Simulation summary

monoclinic zirconia, complex formed by a Cl substitutional on O and a Sc substitutional on Zr, in its lowest form at each charge
functional: HSE06
remark: its two charges lie on unlike sites or axes; not checked against measurements
transition level above the valence band top at a hydrostatic volume change of -1.5% (+2/0): 0.912 eV
transition level above the valence band top at a hydrostatic volume change of +1.5% (+2/0): 0.926 eV
transition level above the valence band top at +2% biaxial strain in the (001) plane (+2/0): 0.882 eV
transition level above the valence band top at -1% strain under uniaxial stress along [100] (+2/0): 0.931 eV
transition level above the valence band top at +1% strain under uniaxial stress along [100] (+2/0): 0.915 eV

HfZrO$_{4}$ (HZO) in Pc, Ag substitutional on Hf, polar orthorhombic phase, Hf and Zr in alternate (001) planes, charge -2, spin 1/2, about C1 symmetry, nucleus: O with 1 Hf at 2.06 Å, 1 Zr at 2.06 Å and 1 Ag at 2.10 Å, 2.1 Å from the atom with the most spin
functional: r2SCAN on HSE06 geometries
quadrupole coupling eQVzz/h of ¹⁷O: -3.51 MHz
net spin on the atom (in its Voronoi cell): 0.134 electrons

bimolecular gas-phase exchange Al(CH$_{3}$)$_{2}$Cl + SiF$_{4}$ → Al(CH$_{3}$)ClF + SiF$_{3}$CH$_{3}$
functional: PBE0-D3(BJ)//ωB97X-D3(BJ)
remark: not checked against measurements
reaction enthalpy at 298 K: -57.1 kJ/mol

an O vacancy with added N near the interface of monoclinic HfO2(001) on amorphous SiO2, 0.6 Å into the amorphous SiO2 from interface 1
functional: r2SCAN
remark: one site in one model; includes a wider rearrangement of the stack; its depth differs with its charge; the same calculation in HSE06 missed its lab check
transition level above valence band of monoclinic HfO2 (+3/+2): 0.57 eV

wurtzite ZnO in P63mc, Ga on Zn's site next to a vacancy of O, net spin 1 μB at charge +2 and 0 μB at charge +1
functional: DD-r2SCAN
remark: one charge is never the lowest (negative U); the pair isn't bound at some charges
transition level above valence band (+2/+1): 1.40 eV
transition level below conduction band (+2/+1): 1.95 eV

amorphous HfO2, reaction Hf-O + H2S → Hf-SH + H-O of one molecule with one Hf-O bond, at one 2.28 Å bond picked as typical, with the attacked Hf bonded to 8 O, and the leaving O to 4 Hf at angles of 90°, 97° and 100° to the bond
functional: rev-vdW-DF2 on r2SCAN+rVV10 geometries
remark: the same calculation in r2SCAN+rVV10 missed its lab check on reaction energies; a learned potential made the glass; other bonds change too; the search is unsure in glasses with a metal; the molecule falls apart with no barrier; includes a lasting rearrangement of the glass
reaction energy (from the free gas and the empty glass, negative if favourable): 4.46 eV

reaction of WO(OH)F3 with H2O to form WO(OH)2F2 and HF in the gas phase
functional: transition-state theory with Eckart tunneling on PW6B95-D3(BJ)//ωB97X-D3(BJ)
remark: the same calculation in ωB97M-V missed its lab check on rates
log10 of the rate constant in cm³ molecule⁻¹ s⁻¹ (100 °C, high-pressure limit): -16.0
log10 of the rate constant in cm³ molecule⁻¹ s⁻¹ (200 °C, high-pressure limit): -15.7
log10 of the rate constant in cm³ molecule⁻¹ s⁻¹ (300 °C, high-pressure limit): -15.5
log10 of the rate constant in cm³ molecule⁻¹ s⁻¹ (400 °C, high-pressure limit): -15.3

Sb_5 cluster supported on bare rutile TiO$_{2}$(110), lowest form found, unreacted with the surface
functional: PBEsol
remark: the same calculation in r2SCAN+rVV10 missed its lab check; depends on the slab's thickness
binding energy per atom against isolated adatoms (positive if bound): 1.15 eV
energy to detach one atom as an isolated adatom: 1.34 eV
binding energy per atom against free atoms (positive if bound): 2.76 eV
energy to split into adsorbed clusters of 3 and 2 atoms: 1.60 eV

amorphous indium zinc oxide with an atomic In:Zn ratio of 2:1, O atom (bonded to 1 In and 2 Zn; 2.88 Å from the defect) at an O vacancy holding two H (charge 0; as two H on metals; the missing O was bonded to 4 In; nearest metals In at 2.1 Å, In at 2.3 Å, In at 2.4 Å, In at 2.8 Å and Zn at 3.7 Å)
functional: LAK on r2SCAN geometries
remark: such values missed their lab check; a learned potential made the glass
quadrupole coupling C_Q of ¹⁷O: 4.31 MHz

amorphous In-Ga oxide (In:Ga = 2:1), O atom (bonded to 4 In; 3.85 Å from the defect) at an O vacancy holding two H (charge 0; as two H on metals; the missing O was bonded to 1 In and 2 Ga; nearest metals Ga at 2.0 Å, Ga at 2.1 Å, In at 2.4 Å, In at 2.9 Å and Ga at 3.6 Å)
functional: HSE06 on r2SCAN geometries
remark: such values missed their lab check; a learned potential made the glass; the sign means little, as η is near 1
quadrupole coupling C_Q of ¹⁷O: -1.86 MHz

a 5-atom Ni cluster on Si(111), with one CH3 on each top Si atom, unreacted with the surface
functional: r2SCAN+rVV10
remark: this method missed its lab check; an atom lies within the surface; the lowest form lies wholly beneath the top layer; a larger cell may hold a lower, longer shape; the flat form isn't level
energy of the heaped or upright form less the flat-lying form: -0.10 eV

AlN(0001) surface with OH on 75 % of the outermost Al atoms and H$_{2}$O on the remaining 25 %, recoil ejection of Al(OH) from the surface, kick along the outward normal to the group Al(OH) as a whole, which has 3 Al-N bonds to the surface and whose Al lies 2.28 Å below the highest atom, 1.00 nm² cell at 0 K
functional: HSE06 on r2SCAN geometries
remark: not checked against measurements
frozen-atom removal energy (to take neutral Al(OH) far away with every atom frozen): 9.66 eV

W (tungsten) in Im$\bar{3}$m, foreign Ag atom on the (110) crystal face, unreconstructed, with the step along [1-11], on the vicinal (5 4 -1) surface with terraces 11.6 Å wide, one Ag per 8.2 Å of step, with Ag attached to the step as an adatom
functional: PBEsol
height above the unrelaxed step edge: -0.01 Å
offset from the unrelaxed step edge towards the lower terrace: 2.54 Å
shortest Ag-W distance: 2.69 Å

perovskite SrTiO3 with 2 Ca for Sr and 2 Zr for Ti in 8 formula units, one quasi-random cell, stress-free
functional: PBEsol
remark: not checked against measurements; the perovskite cell's tilts and polarity may come from its cation order
energy relative to 0.75 perovskite SrTiO3 + 0.25 perovskite CaZrO3: 101.7 meV per formula unit

nitrogen vacancy near the interface of (1$\bar{1}$00)-oriented GaN with Si$_{3}$N$_{4}$, 4.1 Å into the amorphous Si3N4 from interface 2, at a site bonded to 3 Si
functional: HSE06
remark: one site in one model; this method missed its lab check
effective correlation energy U (charge 0): -0.13 eV

perovskite polymorph of KNbO$_{3}$, (111) film at -2% biaxial strain, space group R3m, pseudocubic axes a ≤ b ≤ c
functional: r2SCAN+rVV10
remark: not checked against measurements; the cell is polar, so this may be a frozen ferroelectric's response
ionic polarization from formal charges: 23.7 μC/cm²

reaction Rh(C2H4)2(acac)* → Rh(C2H4)(acac)* + C2H4* on Rh(211) precovered with 7.9 O per nm², 1.78 nm² cell, acac: acetylacetonate
functional: harmonic transition-state theory on optB88-vdW//rev-vdW-DF2
remark: the same calculation in rev-vdW-DF2 missed its lab check on clean surfaces' barriers; the surface itself rearranges; any barrier to entering the layer is left out; DFT didn't follow the whole path; may be too fast, as any rise to the separated fragments isn't counted
log10 of the reaction probability per collision from the gas (300 °C, if the layer doesn't block it): -0.2

surface reaction CH$_{3}$OH* → CH$_{2}$OH* + H* over Ir(111) at a Me-amd coverage of 2.5 per nm², 1.61 nm² cell, Me-amd: N,N'-dimethylacetamidinate
functional: optB88-vdW//rev-vdW-DF2
remark: the same calculation in rev-vdW-DF2 missed its lab check on clean surfaces' barriers
activation barrier from the adsorbed reactant: 0.94 eV
reverse activation barrier from the separately adsorbed products: 0.89 eV
energy of the transition state relative to the gas-phase reactant: 0.14 eV

gas-phase ion-pair formation e⁻ + Ir(iPr-amd)(C2H4) → Ir(C2H4)⁻ + iPr-amd⁺ (rearranged) + e⁻, iPr-amd: N,N'-diisopropylacetamidinato
functional: ωB97M-V//ωB97X-D3(BJ)
remark: not checked against measurements; a ground state's spin is unsure; spin-contaminated
thermochemical threshold energy at 0 K: 8.76 eV

α-cristobalite SiO$_{2}$(101) with 4.9 Q3 silanols (single Si-OH) per nm², reaction O-SiMe3* + Ti(OiPr)4 → O-Ti(OiPr)3* + SiMe3(OiPr) (inhibitor's displacement; following O-H* + SiMe3(NMe2) → O-SiMe3* + HNMe2; the grafted Si is bonded to one O of the surface), 1.63 nm² cell
functional: r2SCAN+rVV10
length of the new Ti-O bond in the product: 1.83 Å

reduced-density amorphous InGaZnO$_{4}$ (ρ = 5.53 g cm⁻³), O atom (bonded to 2 Ga and 1 Zn; 2.56 Å from the defect) at an O vacancy holding two H (charge 0; as two H on metals; the missing O was bonded to 3 In and 1 Ga; nearest metals Ga at 1.9 Å, In at 2.3 Å, In at 2.4 Å, In at 2.8 Å and Zn at 3.3 Å)
functional: r2SCAN
remark: such values missed their lab check; a learned potential made the glass; includes a lasting rearrangement of the glass
quadrupole coupling C_Q of ¹⁷O: 5.28 MHz
field-gradient asymmetry η: 0.62

bare Ge(100), with buckled dimers (p(2×2)), C atom (bonded to 3 H and N; one of 8 alike) of intact adsorbed Sn(NMe2)4, coverage 0.78 per nm²
functional: HSE06 ΔSCF on r2SCAN+rVV10 geometries
remark: not checked against measurements; at best metastable, as a reacted form is lower; less sure, as electrons probably drifted into a level that the hole pulls down
core-level C 1s binding-energy shift (relative to C bonded to 3 H and N in gaseous Sn(NMe2)4): 0.14 eV

an O dangling bond (backed by one Si) with added F near the interface of SiO2 on Si(001) (model 2), 3.8 Å into the amorphous SiO2 from interface 2
functional: HSE06
remark: one site in one model; one charge is only metastable; a lower structure may be missing; the passivant doesn't stay bonded at the defect; the defect moves or rebonds away from this site; its depth differs with its charge; this method missed its lab check
transition level above valence band of Si (-1/-2): 1.32 eV

amorphous Al$_{2}$O$_{3}$/amorphous In$_{3}$GaZn$_{2}$O$_{8}$ heterostructure, O atom (bonded to 1 C at 1.30 Å and 1 In at 2.22 Å with an angle of 110°; bonded to the added C; 1.4 Å into the amorphous In3GaZn2O8 from the interface) at C on O's site with added H (charge +7; 0.6 Å into the amorphous In3GaZn2O8 from the interface) in a stack
functional: PBEsol ΔSCF on HSE06 geometries
remark: atoms' shifts narrowly missed their lab check; one small model of the interface; includes a wider rearrangement of the stack; an unsure alignment; atoms move off their sites
core-level O 1s binding-energy shift (relative to the same atom without the defect): 2.19 eV
initial-state part of the O 1s shift (relative to the same atom without the defect): 1.01 eV
final-state (screening) part of the O 1s shift (relative to the same atom without the defect): 1.18 eV

pristine Nb(110), ordered monolayer of the thiol C6H6S (R-SH → RS* + ½ H2, R = phenyl), 4.34 molecules per nm², 2 per cell
functional: optB88-vdW on rev-vdW-DF2 geometries
remark: this kind of calculation missed its lab check; such changes were mostly too negative; noisy by about 0.05 eV
change in work function on coating: -1.80 eV

4H-silicon carbide in P6$_{3}$mc, complex formed by a Cl substitutional on C and a vanadium substitutional on Si, 4H polytype, charge -1, spin 3/2, on the hexagonal site of C and the hexagonal site of Si, about Cs symmetry, nucleus: C with 4 Si at 1.87 to 1.90 Å, 3.3 Å from the atom with the most spin, mean of 2 alike
functional: PBEsol on HSE06 geometries
isotropic ¹³C hyperfine coupling a: 5.16 MHz
axial ¹³C hyperfine coupling b (A∥ = a + 2b): 1.05 MHz
net spin on the atom (in its Voronoi cell): 0.029 electrons

interstitial fluorine in amorphous gallium zinc oxide (Ga:Zn = 5:1), at a site where it rests at charge -1 as a fluoride ion, with F bonded to Ga at 1.96 Å, Zn at 2.23 Å, Fermi level at the conduction band minimum, against ½F2
functional: HISS
remark: a learned potential made the glass; not checked against measurements; one site in one model
formation energy (charge -1): -4.27 eV

hydrogenated amorphous silicon carbonitride (SiCN:H) with 21% H (modelled as Si46N32C26H28), reaction Si-H + HBr → Si-Br + H2 of one molecule with one Si-H bond, at one 1.5 Å bond picked as typical, with the attacked Si bonded to H at 1.50, C at 1.78, C at 1.82 and C at 1.97 Å, and the leaving H to 1 Si, at the transition state
functional: r2SCAN+rVV10
remark: the glass is a bond-switching model; other bonds change too
imaginary wavenumber with the rest of the glass held still: 78 cm-1
distance from the attacked Si to the leaving H: 2.41 Å
distance from the attacked Si to the molecule's Br: 3.22 Å
distance from the molecule's Br to the transferred H: 2.32 Å
distance from the leaving H to the transferred H: 0.76 Å

a 4-atom Sb cluster on monolayer 1T-SnS2, lowest form found, unreacted with the surface
functional: PBEsol
remark: the same calculation in r2SCAN+rVV10 missed its lab check; a cluster changed between flat and heaped in this method; the flat form isn't level
binding energy per atom against isolated adatoms (positive if bound): 1.13 eV
energy to detach one atom as an isolated adatom: 1.78 eV
binding energy per atom against free atoms (positive if bound): 2.68 eV
energy to split into adsorbed clusters of 2 and 2 atoms: 2.51 eV

amorphous gallium zinc oxide with an atomic Ga:Zn ratio of 1:1, O atom (bonded to 2 Ga and 2 Zn; 2.86 Å from the defect) at an O vacancy holding two H (charge +2; as one H on metal and a hydroxyl; the missing O was bonded to 1 Ga and 2 Zn; nearest metals Ga at 1.7 Å, Zn at 2.1 Å, Zn at 2.1 Å, Zn at 2.9 Å and Zn at 3.8 Å)
functional: r2SCAN
remark: such values missed their lab check; a learned potential made the glass
quadrupole coupling C_Q of ¹⁷O: 3.22 MHz
field-gradient asymmetry η: 0.24

the reaction AlCpI2* → AlCpI* + I* on Al/Cu-terminated θ-CuAl2(101)
functional: RPBE//rev-vdW-DF2
remark: the top lies below the separated reactants or products
activation barrier from the adsorbed reactant: -0.01 eV
energy of the transition state relative to the gas-phase reactant: -0.61 eV

uncovered (110) surface of SnO$_{2}$ with the rutile structure, ordered monolayer of the carboxylic acid C9H18O2 (R-COOH → RCOO* + H*, R = octyl, H* on a surface anion), 4.66 molecules per nm², 2 per cell
functional: BEEF-vdW on rev-vdW-DF2 geometries
remark: this kind of calculation missed its lab check; sensitive to the slab's thickness; such changes were mostly too negative; not every molecule is bonded to the surface; protons moved, so the layer isn't quite the equation's product
change in work function on coating (the step in the vacuum level, with no band bending): -2.11 eV